formula, space group, case, method, remark, result, observed
BiVTe4, P2/m, -, PBE+D3(BJ), -, volume 28.3 Å³/atom, -
Li2NbBiO6, R3, -2% biaxial strain in the (0001) plane, DFT (PBEsol), -, lattice constant a 5.239 Å; lattice constant c 14.41 Å; density 5.990 g/cm³; mean distance to the nearest neighbour 1.998 Å; shortest distance from Nb to its first shell of neighbours 1.891 Å; longest distance from Nb to its first shell of neighbours 2.122 Å, -
β-Si3N4, -, -0.75% biaxial strain in the (0001) plane, GFN1-xTB (tight binding), -, electron effective mass 1.31 m_e, "Si3N4 (amorphous): electron mass 0.5 m_e (film, approximate value)"
InAlPSb, R3m, -, PET-OMat-S (machine-learned potential), -, formation energy -0.23 eV/atom, -
ordered InGa0.5Al0.5O3, P-6m2, at 3 GPa, WC, -, volume 11.2 Å³/atom, -
LiAg3Al4O8, C2, -, MACE-MPA-0 (machine-learned potential), -, volume 13.0 Å³/atom, -
CdSn3O4, P4mm, -, rev-vdW-DF2, -, formation energy -1.26 eV/atom, -
Mg2HgZnO4, P4/mmm, +0.5% biaxial strain in the (100) plane, MACE-MPA-0 (machine-learned potential), -, "energy relative to the unstrained cell 0.229 meV/atom; mean in-plane stress, positive in tension 0.635 GPa", -
monoclinic Ba2BiTaO6, -, -, TPSS, doubtful: it includes the strain energy of another functional's geometry, formation energy -2.57 eV/atom, -
B2 MgSc, Pm-3m, -1% uniaxial strain along [110], DFT (r2SCAN), -, density 2.480 g/cm³; mean distance to the nearest neighbour 3.105 Å; shortest distance from Sc to its first shell of neighbours 3.105 Å; longest distance from Sc to its first shell of neighbours 3.118 Å; mean transverse strain 0.279 %, -
VGa2, P6422, -, rSCAN, -, formation energy -0.05 eV/atom, -
WGeSi, Cm, -, PET-OMat-S (machine-learned potential), -, formation energy -0.11 eV/atom, -
AgTe, Pnma, -1.2% biaxial strain in the (001) plane, PET-OMAD-S+D3(BJ) (machine-learned potential), doubtful: it relaxed to a cell whose proportions differ from the given one's by over 8%, "energy relative to the unstrained cell 1.900 meV/atom; mean in-plane stress, positive in tension -1.079 GPa", -
TaNbO5, Cmcm, at 2 GPa, DFT (PBE), doubtful, hole mass (harmonic mean over directions) 1.580 m_e, -
ordered TaReSe0.5Te3.5, P3m1, at 3 GPa, optB88-vdW, -, density of states within about 0.4 eV of the Fermi level 0.704 states/eV per atom, -
Ag2TlVO4, Pmn2_1, -, DFT (r2SCAN), -, largest spin moment on one atom 0.000 μB, -
ordered ZnGe0.25Si0.75N2, P-4, +1.6% biaxial strain in the (110) plane, DFT (LDA), -, electron effective mass 0.30 m_e, -
ordered Hf1.5Zr1.5N2O3, Cm, -, MACE-MPA-0 (machine-learned potential), -, volume 14.4 Å³/atom, -
baddeleyite-type TaNO, -, -3% biaxial strain in the (001) plane, DFT (PBE), -, "hole mass (harmonic mean over directions) 1.542 m_e; energy relative to the unstrained cell 34.53 meV/atom; mean in-plane stress, positive in tension -17.28 GPa", -
CuFeSeTe, R3m, -, DFT (PBEsol), -, magnetic moment 0.67 μB/atom, -
Na3LuV2O8, P2_1/c, -, PBE+U, -, formation energy -2.71 eV/atom, -
ScYAl2O6, I-42m, -, DFT (PBEsol), -, theoretical band gap 3.02 eV, -
HgFe2S4, Fd-3m, -, MACE-MPA-0 (machine-learned potential), -, shear modulus (Hill average) 21.40 GPa; Young's modulus (Hill average) 59.55 GPa; elastic constant C11 102.3 GPa; elastic constant C12 85.64 GPa; elastic constant C44 39.49 GPa; Poisson's ratio (Hill average) 0.391, -
Pt2GeSi, P21, -, DFT (r2SCAN), -, density of states within about 0.2 eV of the Fermi level 0.285 states/eV per atom, -